| Crystal | Symmetry | Theory | Bulk elastic modulus [GPa] | experiment |
|---|---|---|---|---|
| Zr3O | P6_322, No. 182 | r2SCAN | 141 | - |
| Au2Ba5O8 | I4/mmm, No. 139 | r²SCAN+rVV10 | 94 | - |
| arsenic triselenide | R-3m, No. 166 | r²SCAN+D4 | 38 | As2Se3 (amorphous): bulk modulus = 14 GPa |
| NiZnGeO4 | P4_122, No. 91 | r²SCAN+U | 201 | - |
| Co3Ca2O8 | R-3m, No. 166 | r2SCAN | 148 | - |
| Pt4Ni3 | I4/mmm, No. 139 | r2SCAN | 240 | - |
| BiRhLa3 | Pnma, No. 62 | r²SCAN+rVV10 | 48 | - |
| YCBr | C2/m, No. 12 | r²SCAN+rVV10 | 34 | - |
| CePdBi | F-43m | r²SCAN+rVV10 | 81 | - |
| Ga2BiSb | I-42d | r²SCAN+rVV10 | 50 | - |
| 27R-silicon carbide | - | r2SCAN | 228 | SiC (β (cubic), F-43m): bulk modulus = 224 GPa |
| Zn3Pd | Pm-3m, No. 221 | r2SCAN | 132 | - |
| nickel(III) oxide | R-3c, No. 167 | r2SCAN | 235 | - |
| Sn2TiO6 | Cmmm, No. 65 | r2SCAN | 216 | - |
| InPd5Se2 | I4/mmm, No. 139 | r2SCAN | 40 | - |
| SnTi3O8 | P2, No. 3 | r²SCAN+rVV10 | 222 | - |
| La5AgTe4 | Immm | r2SCAN | 55 | - |
| K6HgCl8 | Fm-3m | r²SCAN+rVV10 | 19 | - |
| Mn3Pd9Ga3Al | P4/mmm | r2SCAN | 160 | - |
| Zr3HfC2 | R-3m, No. 166 | r²SCAN+rVV10 | 141 | - |
| MoTi7N8 | Fm-3m, No. 225 | r2SCAN | 305 | - |
| SnAu2Se3 | Cc, No. 9 | r²SCAN+rVV10 | 30 | - |
| Cd4Au2K | P4_2/mnm, No. 136 | PBEsol | 57 | - |
| Er3Rh2In3 | P-62m | r2SCAN | 90 | - |
| CdBaPF | P4/nmm, No. 129 | r²SCAN+rVV10 | 56 | - |
| Sn7Be16FeGe8As32 | P-4, No. 81 | r2SCAN | 72 | - |
| CoHF3 | P21/c | r²SCAN+rVV10 | 53 | - |
| MoSb7As24Te48 | Cm, No. 8 | r²SCAN+rVV10 | 23 | - |
| Cu2GeTe2Se | Cmc2_1, No. 36 | r²SCAN+rVV10 | 61 | - |
| Mg2Li2Si4O11 | P-1, No. 2 | r2SCAN | 82 | - |
| SnLi3B5O10 | P-1, No. 2 | r2SCAN | 32 | - |
| NiMn2 | Pnma, No. 62 | r²SCAN+rVV10 | 121 | - |